Relaxed structures from a DFT study of S on C's site at the Si core of the Frank partial of vacancy type in SiC (P63mc)

They can include metastable forms and reference structures, such as a clean host or a free molecule. Learned potentials proposed many of the starting structures, and made any amorphous part.

The defect in the dipole's cell (C359SSi360, charge +2), relaxed in r2SCAN:
720
Lattice="15.9459 -19.0004 0.0069 16.0182 19.0004 0.1043 0 0 12.3107" pbc="T T T"
C 15.934 -9.075 0.031
Si 19.47 -8.439 0.048
C 14.193 -6.491 0.05
C 21.251 -8.996 0.052
Si 24.797 -8.045 0.067
C 19.475 -6.55 0.07
Si 15.977 -5.932 0.066
Si 21.226 -5.878 0.072
C 16.025 -4.061 0.1
C 21.238 -4.008 0.089
C 10.709 -3.708 0.066
Si 17.784 -3.441 0.103
Si 12.547 -3.336 0.101
C 17.864 -1.567 0.136
Si 21.321 -0.922 0.13
C 8.99 2.865 0.119
C 19.481 3.426 0.146
Si 21.228 4.007 0.137
Si 16.022 4.06 0.145
C 10.689 5.605 0.115
Si 7.12 5.746 0.067
C 16.007 5.932 0.119
C 21.271 5.859 0.105
Si 12.456 6.374 0.117
Si 17.763 6.577 0.11
C 7.127 7.655 0.066
C 12.467 8.254 0.096
C 17.767 8.467 0.089
Si 10.659 8.678 0.087
Si 15.99 9.079 0.09
C 10.662 10.564 0.068
C 12.691 -1.511 0.181
Si 10.98 -0.87 0.232
Si 16.121 -0.936 0.15
C 16.113 0.929 0.175
Si 14.378 1.551 0.197
Si 19.508 1.558 0.2
C 14.288 3.411 0.157
Si 10.733 3.745 0.152
C 11.044 0.919 0.29
C 21.261 0.915 0.258
Si 9.224 1.025 0.397
Si 6.363 0.232 1.224
C 4.5 -0.356 1.348
C 8 -3.316 1.407
C 2.633 -2.9 1.448
Si 4.464 -2.304 1.421
Si 0.818 0.327 1.431
S 25.245 0.493 1.424
C 16.794 -16.75 1.474
C 18.622 -14.198 1.522
C 13.239 -14.034 1.506
Si 15.043 -13.482 1.516
Si 20.412 -13.517 1.549
C 15.042 -11.569 1.544
C 9.728 -11.105 1.522
Si 13.286 -10.823 1.539
C 7.945 -8.386 1.504
Si 11.513 -8.147 1.54
C 6.166 -5.672 1.478
Si 7.971 -5.221 1.464
C 30.919 -0.304 1.547
Si 27.489 0.564 1.525
C 6.353 2.286 1.48
Si 2.678 2.881 1.472
C 20.402 -11.587 1.575
Si 18.609 -10.997 1.563
C 18.596 -9.097 1.581
C 13.264 -8.934 1.556
C 23.923 -8.746 1.603
Si 16.827 -8.459 1.577
Si 22.115 -8.311 1.597
C 16.839 -6.57 1.603
C 22.112 -6.439 1.611
C 11.518 -6.267 1.557
Si 18.602 -5.942 1.612
Si 13.336 -5.833 1.591
Si 23.857 -5.722 1.606
C 18.637 -4.067 1.638
C 13.395 -3.984 1.636
C 23.829 -3.886 1.607
Si 15.177 -3.419 1.645
Si 20.38 -3.414 1.637
Si 9.818 -3.01 1.609
Si 25.516 -3.015 1.602
C 29.124 -2.938 1.576
Si 24.06 -1.312 1.593
C 27.388 2.517 1.577
Si 29.225 3.048 1.584
Si 8.041 3.308 1.632
Si 23.86 3.791 1.598
C 8.031 5.219 1.618
C 23.928 5.634 1.598
Si 25.751 6 1.609
Si 9.777 6.096 1.646
Si 20.405 6.52 1.64
C 9.797 7.982 1.629
Si 7.982 8.371 1.607
C 15.123 8.424 1.633
C 20.415 8.397 1.621
Si 23.993 8.729 1.613
Si 13.328 8.939 1.631
Si 18.652 9.083 1.624
C 13.32 10.841 1.61
C 18.642 10.979 1.607
Si 11.512 11.291 1.605
Si 22.202 11.42 1.604
Si 16.859 11.633 1.606
C 11.499 13.213 1.595
C 16.844 13.556 1.587
Si 13.227 14.075 1.587
Si 18.644 14.175 1.579
Si 14.993 16.751 1.562
C 15.274 -1.554 1.69
C 20.473 -1.55 1.668
Si 13.545 -0.915 1.718
Si 18.707 -0.94 1.679
C 13.566 0.927 1.75
C 18.664 0.926 1.718
Si 16.931 1.564 1.712
C 11.678 3.322 1.703
C 16.885 3.441 1.686
C 22.075 3.356 1.679
Si 13.405 3.99 1.692
Si 18.623 4.065 1.68
C 13.37 5.842 1.66
C 18.635 5.937 1.652
Si 15.122 6.538 1.655
C 9.951 -1.179 1.8
Si 11.826 1.507 1.804
Si 22.081 1.52 1.849
C 8.766 -0.069 2.045
C 7.285 -0.559 2.612
Si 7.184 -2.509 2.902
Si 3.58 0.308 2.92
C 14.058 -16.687 3.015
Si 15.896 -16.09 3.021
Si 8.846 -7.846 3.042
C 8.832 -5.949 3.02
Si 5.315 -4.945 3.01
C 5.349 -3.002 2.97
C 1.732 -0.323 2.961
C 3.594 2.239 3.002
Si 5.412 2.909 3.028
C 15.919 -14.17 3.051
Si 17.721 -13.553 3.065
Si 12.384 -13.296 3.05
C 17.718 -11.636 3.095
C 12.382 -11.389 3.073
Si 15.944 -10.969 3.09
Si 21.265 -10.887 3.123
Si 10.637 -10.568 3.062
C 15.934 -9.075 3.11
C 21.251 -8.997 3.131
C 10.599 -8.68 3.072
Si 14.176 -8.368 3.102
Si 19.47 -8.439 3.127
Si 24.798 -8.046 3.143
C 14.192 -6.491 3.128
C 19.474 -6.55 3.148
C 24.799 -6.168 3.141
Si 15.977 -5.932 3.145
Si 10.66 -5.571 3.096
Si 26.526 -5.284 3.142
C 10.709 -3.708 3.144
C 26.503 -3.336 3.139
Si 28.187 -2.359 3.114
C 28.128 -0.272 3.083
Si 30.032 0.365 3.1
C 24.691 3.114 3.14
Si 26.542 3.319 3.138
C 5.386 4.872 3.081
C 26.602 5.235 3.141
Si 7.12 5.746 3.145
Si 23.067 6.336 3.146
C 7.127 7.655 3.143
C 23.076 8.205 3.149
C 10.663 10.563 3.146
C 21.304 10.85 3.145
C 15.975 10.982 3.148
Si 14.177 11.547 3.146
Si 19.539 11.59 3.143
C 14.152 13.492 3.129
C 19.53 13.509 3.122
Si 15.936 14.185 3.123
C 15.912 16.117 3.103
Si 17.74 16.751 3.09
Si 21.225 -5.878 3.154
C 16.026 -4.061 3.179
C 21.236 -4.007 3.173
Si 17.785 -3.441 3.184
Si 22.963 -3.352 3.168
Si 12.546 -3.336 3.179
C 17.866 -1.565 3.22
C 23.102 -1.433 3.168
Si 16.123 -0.935 3.232
Si 21.299 -0.92 3.222
C 8.99 2.865 3.197
C 14.289 3.41 3.236
C 19.475 3.426 3.22
Si 10.732 3.745 3.23
Si 21.224 4.007 3.212
Si 16.023 4.059 3.224
C 10.689 5.605 3.193
C 16.007 5.932 3.197
C 21.269 5.859 3.178
Si 12.456 6.374 3.195
Si 17.764 6.576 3.189
C 12.468 8.254 3.174
C 17.767 8.467 3.167
Si 10.659 8.678 3.165
Si 21.319 8.963 3.157
Si 15.99 9.079 3.168
C 12.69 -1.511 3.26
Si 10.979 -0.87 3.31
C 16.12 0.931 3.262
C 21.18 0.906 3.317
Si 24.222 1.352 3.265
Si 14.382 1.551 3.28
Si 19.473 1.556 3.267
C 11.043 0.919 3.368
Si 9.223 1.024 3.474
Si 6.363 0.232 4.302
C 4.5 -0.356 4.426
Si 7.971 -5.221 4.541
C 7.999 -3.316 4.485
C 2.633 -2.901 4.526
Si 4.464 -2.304 4.498
Si 0.816 0.326 4.513
C 25.31 0.423 4.516
C 16.794 -16.751 4.553
C 18.622 -14.199 4.6
C 13.234 -14.041 4.583
Si 15.038 -13.486 4.595
Si 20.411 -13.518 4.627
C 15.041 -11.571 4.622
C 9.731 -11.101 4.599
Si 18.609 -10.997 4.641
Si 13.285 -10.824 4.616
C 13.263 -8.935 4.634
C 7.945 -8.385 4.581
Si 11.512 -8.147 4.618
C 11.517 -6.267 4.635
C 6.166 -5.672 4.556
C 30.921 -0.307 4.634
Si 27.238 0.529 4.597
C 6.353 2.286 4.558
Si 2.677 2.881 4.551
Si 14.99 16.75 4.642
C 20.402 -11.588 4.653
C 18.597 -9.097 4.66
C 23.924 -8.747 4.681
Si 16.827 -8.459 4.656
Si 22.116 -8.311 4.675
C 16.84 -6.569 4.681
C 22.116 -6.439 4.688
Si 18.603 -5.941 4.691
Si 13.336 -5.833 4.669
Si 23.865 -5.725 4.686
C 18.638 -4.066 4.718
C 13.395 -3.984 4.713
C 23.846 -3.899 4.687
Si 15.176 -3.419 4.724
Si 20.381 -3.411 4.723
Si 9.818 -3.01 4.686
Si 25.503 -2.992 4.679
C 29.122 -2.938 4.656
Si 24.224 -1.129 4.659
C 27.373 2.512 4.657
Si 29.204 3.03 4.665
Si 8.041 3.308 4.71
C 22.076 3.376 4.746
Si 23.855 3.833 4.679
C 8.031 5.219 4.696
C 23.928 5.661 4.685
C 13.37 5.842 4.738
C 18.637 5.936 4.731
Si 25.752 6.008 4.683
Si 9.777 6.096 4.724
Si 15.121 6.538 4.733
Si 20.407 6.518 4.719
C 9.797 7.981 4.706
Si 7.982 8.371 4.684
C 15.123 8.424 4.711
C 20.416 8.396 4.699
Si 23.993 8.729 4.69
Si 13.329 8.939 4.709
Si 18.653 9.082 4.702
C 13.32 10.841 4.688
C 18.642 10.979 4.685
Si 11.512 11.291 4.683
Si 22.202 11.421 4.681
Si 16.859 11.633 4.684
C 11.499 13.212 4.673
C 16.844 13.556 4.665
Si 13.226 14.078 4.666
Si 18.643 14.175 4.657
C 15.273 -1.555 4.769
C 20.474 -1.547 4.762
Si 13.545 -0.916 4.797
Si 18.713 -0.938 4.767
C 13.565 0.926 4.829
C 18.684 0.928 4.817
Si 22.133 1.53 4.807
Si 16.944 1.565 4.804
C 11.678 3.322 4.781
C 16.889 3.44 4.767
Si 13.406 3.99 4.77
Si 18.628 4.063 4.758
C 9.95 -1.179 4.878
Si 11.825 1.507 4.882
C 8.765 -0.069 5.123
C 7.285 -0.559 5.69
C 5.349 -3.002 6.048
Si 7.184 -2.509 5.979
C 1.731 -0.324 6.04
Si 3.579 0.307 5.999
Si 24.611 1.253 6.009
C 14.05 -16.693 6.092
Si 15.887 -16.095 6.098
C 15.917 -14.173 6.128
Si 17.719 -13.555 6.142
Si 12.383 -13.302 6.127
Si 10.636 -10.566 6.141
Si 8.846 -7.845 6.12
C 8.832 -5.949 6.098
Si 5.315 -4.944 6.087
C 28.09 -0.274 6.143
C 3.593 2.238 6.08
Si 5.411 2.909 6.106
C 17.717 -11.637 6.173
C 12.378 -11.392 6.151
Si 15.943 -10.969 6.167
Si 21.265 -10.887 6.201
C 15.934 -9.075 6.187
C 21.251 -8.997 6.208
C 10.598 -8.679 6.15
Si 14.176 -8.368 6.18
Si 19.471 -8.437 6.205
Si 24.799 -8.048 6.222
C 14.193 -6.491 6.205
C 19.479 -6.547 6.226
C 24.802 -6.173 6.222
Si 15.977 -5.932 6.223
Si 21.232 -5.872 6.23
Si 10.66 -5.571 6.173
Si 26.525 -5.279 6.219
C 21.251 -4.001 6.248
C 10.708 -3.708 6.222
Si 22.988 -3.331 6.226
C 26.498 -3.339 6.213
Si 28.172 -2.343 6.191
C 23.16 -1.424 6.208
Si 29.989 0.357 6.168
C 24.67 3.073 6.196
Si 26.556 3.321 6.207
C 5.386 4.872 6.159
C 26.59 5.235 6.22
Si 7.12 5.746 6.222
Si 23.066 6.347 6.228
C 7.127 7.655 6.221
C 23.075 8.213 6.229
C 17.767 8.467 6.245
Si 10.66 8.677 6.243
Si 21.318 8.966 6.235
Si 15.99 9.079 6.246
C 10.664 10.562 6.224
C 21.304 10.852 6.222
C 15.975 10.982 6.226
Si 14.177 11.548 6.224
Si 19.538 11.59 6.22
C 14.151 13.492 6.207
C 19.53 13.509 6.2
Si 15.935 14.185 6.201
C 15.911 16.116 6.182
Si 17.739 16.751 6.168
C 16.025 -4.061 6.257
Si 17.784 -3.44 6.262
Si 12.546 -3.337 6.256
C 17.864 -1.566 6.299
C 12.689 -1.512 6.337
Si 16.122 -0.936 6.31
Si 21.362 -0.915 6.29
C 16.118 0.929 6.34
Si 19.554 1.56 6.343
C 8.99 2.865 6.274
C 14.29 3.41 6.314
C 19.489 3.426 6.299
Si 10.732 3.745 6.308
Si 21.235 4.002 6.29
Si 16.024 4.06 6.302
C 10.689 5.605 6.27
C 16.007 5.932 6.275
C 21.273 5.858 6.259
Si 12.456 6.374 6.273
Si 17.764 6.577 6.266
C 12.468 8.253 6.252
Si 10.979 -0.87 6.387
C 11.043 0.919 6.446
C 21.336 0.926 6.389
Si 14.382 1.551 6.358
Si 9.223 1.024 6.552
Si 6.363 0.232 7.379
C 4.5 -0.356 7.503
C 16.79 -16.753 7.63
C 6.166 -5.671 7.634
Si 7.971 -5.221 7.619
C 7.999 -3.317 7.563
C 2.633 -2.901 7.604
Si 4.464 -2.304 7.576
Si 0.807 0.325 7.588
C 25.304 0.436 7.554
C 6.353 2.286 7.636
Si 2.675 2.88 7.627
C 18.621 -14.2 7.677
C 13.234 -14.041 7.661
Si 15.037 -13.487 7.671
Si 20.41 -13.518 7.704
C 15.041 -11.572 7.699
C 20.402 -11.588 7.731
C 9.729 -11.099 7.677
Si 18.609 -10.997 7.718
Si 13.285 -10.824 7.694
C 18.597 -9.097 7.737
C 13.263 -8.934 7.711
Si 16.828 -8.458 7.733
C 7.945 -8.382 7.659
Si 11.512 -8.147 7.695
C 11.517 -6.267 7.712
Si 13.336 -5.833 7.746
C 29.117 -2.936 7.733
Si 24.234 -1.124 7.718
C 30.907 -0.307 7.705
Si 27.231 0.524 7.666
C 27.371 2.516 7.733
Si 29.201 3.029 7.74
C 16.844 13.556 7.742
Si 13.223 14.081 7.743
Si 18.643 14.175 7.735
Si 14.984 16.752 7.718
C 23.924 -8.748 7.759
Si 22.117 -8.31 7.752
C 16.842 -6.568 7.758
C 22.117 -6.438 7.766
Si 18.606 -5.939 7.767
Si 23.865 -5.721 7.76
C 18.644 -4.063 7.793
C 13.395 -3.985 7.791
C 23.847 -3.895 7.76
Si 15.176 -3.42 7.801
Si 20.39 -3.406 7.791
Si 9.817 -3.01 7.764
Si 25.504 -2.99 7.756
C 15.272 -1.555 7.846
C 20.492 -1.538 7.822
Si 18.725 -0.938 7.834
Si 8.04 3.308 7.787
C 16.892 3.44 7.841
C 22.082 3.367 7.836
Si 23.861 3.813 7.754
Si 13.406 3.99 7.848
Si 18.63 4.062 7.833
C 8.03 5.219 7.774
C 23.929 5.651 7.752
C 13.37 5.842 7.816
C 18.637 5.935 7.807
Si 25.75 6.009 7.765
Si 9.777 6.096 7.801
Si 15.122 6.538 7.81
Si 20.406 6.52 7.794
C 9.797 7.981 7.784
Si 7.982 8.371 7.762
C 15.123 8.424 7.789
C 20.415 8.398 7.776
Si 23.993 8.734 7.767
Si 13.329 8.939 7.786
Si 18.652 9.083 7.78
C 13.32 10.841 7.766
C 18.642 10.979 7.763
Si 11.512 11.292 7.761
Si 22.202 11.421 7.759
Si 16.859 11.634 7.761
C 11.499 13.213 7.75
Si 13.544 -0.916 7.874
C 13.565 0.926 7.906
C 18.708 0.928 7.872
Si 16.957 1.564 7.867
C 11.678 3.322 7.858
C 9.949 -1.179 7.955
Si 11.825 1.507 7.96
Si 22.168 1.526 7.996
C 8.765 -0.069 8.201
C 7.285 -0.559 8.768
Si 24.472 1.278 8.979
C 5.349 -3.002 9.125
Si 7.184 -2.509 9.057
C 1.731 -0.324 9.113
Si 3.579 0.307 9.075
C 14.048 -16.693 9.169
Si 15.887 -16.095 9.174
C 15.916 -14.173 9.206
Si 17.718 -13.555 9.22
Si 12.385 -13.296 9.204
C 17.717 -11.637 9.25
C 12.382 -11.387 9.229
Si 15.943 -10.969 9.244
Si 10.638 -10.566 9.219
C 10.599 -8.679 9.228
Si 8.846 -7.845 9.198
C 8.832 -5.948 9.176
Si 5.315 -4.944 9.165
C 28.078 -0.272 9.222
Si 29.986 0.358 9.24
C 3.593 2.238 9.157
Si 5.411 2.909 9.183
C 5.386 4.872 9.236
Si 17.739 16.75 9.244
Si 21.265 -10.887 9.278
C 15.934 -9.075 9.264
C 21.251 -8.997 9.286
Si 14.176 -8.368 9.257
Si 19.471 -8.437 9.282
Si 24.799 -8.047 9.299
C 14.193 -6.491 9.282
C 19.479 -6.547 9.303
C 24.801 -6.172 9.298
Si 15.977 -5.932 9.299
Si 21.231 -5.871 9.306
Si 10.66 -5.571 9.251
Si 26.524 -5.279 9.295
C 16.027 -4.061 9.333
C 21.249 -3.999 9.324
C 10.708 -3.708 9.299
Si 17.786 -3.44 9.336
Si 12.546 -3.337 9.334
Si 22.985 -3.326 9.293
C 26.497 -3.339 9.293
Si 28.17 -2.343 9.267
C 23.151 -1.419 9.277
C 24.694 3.094 9.264
Si 26.547 3.331 9.276
C 26.6 5.245 9.298
C 10.689 5.605 9.348
Si 7.12 5.746 9.3
C 21.27 5.863 9.334
Si 23.065 6.347 9.296
Si 12.456 6.374 9.35
Si 17.765 6.576 9.343
C 7.127 7.655 9.299
C 23.075 8.212 9.304
C 12.468 8.253 9.329
C 17.768 8.466 9.323
Si 10.66 8.677 9.32
Si 21.318 8.965 9.312
Si 15.99 9.079 9.323
C 10.664 10.562 9.301
C 21.304 10.851 9.3
C 15.975 10.982 9.304
Si 14.177 11.548 9.3
Si 19.538 11.59 9.298
C 14.151 13.492 9.283
C 19.53 13.509 9.277
Si 15.935 14.185 9.278
C 15.911 16.116 9.258
C 17.869 -1.564 9.368
C 12.689 -1.512 9.414
Si 16.125 -0.936 9.383
Si 21.347 -0.918 9.368
C 16.128 0.93 9.409
Si 14.386 1.551 9.431
Si 19.52 1.557 9.424
C 8.99 2.865 9.352
C 14.291 3.41 9.39
C 19.482 3.426 9.376
Si 10.732 3.746 9.385
Si 21.227 4.011 9.362
Si 16.025 4.059 9.378
C 16.008 5.931 9.352
Si 10.978 -0.87 9.465
C 11.042 0.918 9.523
C 21.261 0.917 9.484
Si 9.222 1.024 9.63
Si 6.363 0.232 10.457
C 7.999 -3.316 10.641
C 4.5 -0.356 10.58
C 25.269 0.442 10.576
C 16.793 -16.752 10.706
C 13.234 -14.04 10.738
Si 15.037 -13.486 10.749
C 7.945 -8.385 10.737
C 6.166 -5.672 10.711
Si 7.971 -5.221 10.697
C 2.633 -2.901 10.681
Si 4.464 -2.304 10.653
Si 0.815 0.326 10.66
Si 27.213 0.543 10.726
C 6.353 2.286 10.713
Si 2.677 2.88 10.704
C 18.622 -14.199 10.754
Si 20.411 -13.518 10.782
C 15.041 -11.571 10.777
C 20.402 -11.588 10.808
C 9.731 -11.099 10.755
Si 18.609 -10.997 10.795
Si 13.286 -10.823 10.771
C 18.596 -9.097 10.814
C 13.264 -8.933 10.789
C 23.924 -8.746 10.837
Si 16.827 -8.459 10.81
Si 22.116 -8.31 10.829
Si 11.512 -8.147 10.774
C 16.84 -6.569 10.835
C 22.116 -6.438 10.843
C 11.517 -6.267 10.79
Si 18.603 -5.941 10.844
Si 13.336 -5.833 10.824
Si 23.864 -5.723 10.834
C 23.845 -3.895 10.832
Si 9.817 -3.01 10.842
Si 25.502 -2.989 10.832
C 29.12 -2.936 10.808
Si 24.222 -1.125 10.781
C 30.919 -0.307 10.774
C 27.37 2.518 10.805
Si 29.202 3.031 10.814
Si 23.854 3.841 10.803
C 23.928 5.665 10.826
Si 25.755 6.009 10.84
Si 7.982 8.371 10.84
Si 23.993 8.73 10.846
C 13.32 10.841 10.843
C 18.642 10.979 10.84
Si 11.512 11.292 10.838
Si 22.202 11.421 10.837
Si 16.859 11.633 10.839
C 11.498 13.213 10.828
C 16.844 13.556 10.82
Si 13.225 14.079 10.819
Si 18.643 14.175 10.812
Si 14.989 16.75 10.794
C 18.639 -4.066 10.869
C 13.395 -3.984 10.868
Si 15.177 -3.419 10.877
Si 20.382 -3.411 10.866
C 15.274 -1.555 10.92
C 20.477 -1.546 10.898
Si 13.545 -0.916 10.95
Si 18.714 -0.938 10.911
Si 16.946 1.565 10.95
Si 8.041 3.308 10.865
C 11.678 3.322 10.935
C 16.889 3.44 10.92
C 22.071 3.383 10.906
Si 13.406 3.99 10.924
Si 18.628 4.063 10.912
C 8.031 5.219 10.851
C 13.37 5.842 10.893
C 18.637 5.935 10.886
Si 9.777 6.096 10.879
Si 15.122 6.538 10.887
Si 20.407 6.519 10.873
C 9.797 7.982 10.862
C 15.123 8.424 10.866
C 20.416 8.397 10.855
Si 13.328 8.939 10.864
Si 18.652 9.082 10.857
C 9.95 -1.179 11.033
C 13.566 0.926 10.979
C 18.689 0.929 10.959
Si 11.825 1.507 11.035
Si 22.081 1.545 11.045
C 8.765 -0.069 11.278
C 7.285 -0.559 11.846
Si 24.339 1.382 11.816
Si 7.184 -2.509 12.135
C 14.056 -16.688 12.244
Si 5.315 -4.945 12.243
C 5.349 -3.002 12.203
C 1.732 -0.323 12.191
Si 3.58 0.307 12.152
C 3.594 2.239 12.235
Si 15.895 -16.091 12.25
C 15.919 -14.17 12.283
Si 17.721 -13.553 12.297
Si 12.384 -13.297 12.281
C 17.718 -11.636 12.327
C 12.381 -11.389 12.306
Si 15.944 -10.969 12.321
Si 10.637 -10.567 12.298
C 10.599 -8.68 12.306
Si 14.176 -8.367 12.335
Si 8.846 -7.846 12.276
C 8.832 -5.949 12.254
Si 10.66 -5.571 12.329
Si 28.183 -2.354 12.344
C 23.117 -1.438 12.337
C 28.112 -0.269 12.278
Si 30.025 0.363 12.305
Si 5.412 2.909 12.261
C 24.683 3.098 12.326
Si 26.549 3.321 12.344
C 5.386 4.872 12.314
C 15.912 16.117 12.335
Si 17.74 16.751 12.322
Si 21.265 -10.887 12.355
C 24.798 -6.166 12.378
Si 26.525 -5.282 12.372
Si 22.967 -3.351 12.356
C 26.499 -3.334 12.368
C 26.599 5.234 12.377
Si 23.068 6.338 12.382
C 23.076 8.207 12.384
Si 21.319 8.964 12.39
C 21.304 10.85 12.378
C 15.975 10.982 12.381
Si 14.177 11.547 12.378
Si 19.539 11.59 12.376
C 14.152 13.492 12.361
C 19.53 13.509 12.355
Si 15.936 14.185 12.355
